Simulation summary

BEEF-vdW predicts that Zr₆C₅O [C2/m] has a mean density of states in a window of roughly ±0.4 eV centred on E_F of 0.228 states/eV per atom. DFT-r2SCAN predicts that a (11-20) slab of Fe₃CoNi [R3m] (t_film = 3.7 Å) (remark: not the ground state) has a workfunction of 3.9 eV. optB88-vdW predicts that Zr₂Co₂Cu [P4/mbm] (remark: doubtful: it includes the strain energy of another functional's geometry) has a formation enthalpy of -0.3 eV atom⁻¹. MS2 gives SrGe2Br6 [C2/m] (remark: doubtful: it includes the strain energy of another functional's geometry) a formation enthalpy of -1.1 eV atom⁻¹.